monoclinic PdMoSe$_{4}$ (No. 14) / r2SCAN (remark: doubtful: the cell and its end members may not have kept one structure) / excess enthalpy over a mechanical mixture of Pa$\bar{3}$ PdSe$_{2}$ and Pa$\bar{3}$ MoSe$_{2}$: -1.131 meV/atom